Computed values

Ru(acac)3* → Ru(CH3C(O)CHC(CH2)O)(acac)2* + H* on Si-modified Ru(10-15) (Si coverage 5.9 nm⁻²), 1.69 nm² cell, acac: acetylacetonate | harmonic transition-state theory on RPBE//rev-vdW-DF2 (remark: may be too fast, as any rise to the separated fragments isn't counted) | log₁₀ of the surface reaction probability per collision from the gas phase at 300 °C -24.0
reaction Rh(EtCp)(cod)* → Rh(cyclo[C(CHCH3)CHCHCHCH])(cod)* + H* on Rh(211) precovered with 7.9 NH per nm², 1.78 nm² cell, cod: 1,5-cyclooctadiene | harmonic transition-state theory on rev-vdW-DF2 (remark: this method missed its lab check on clean surfaces' barriers; any barrier to entering the layer is left out; may be too fast, as any rise to the separated fragments isn't counted) | log10 of the reactive uptake coefficient at 300 °C, excluding site blocking by the layer -3.2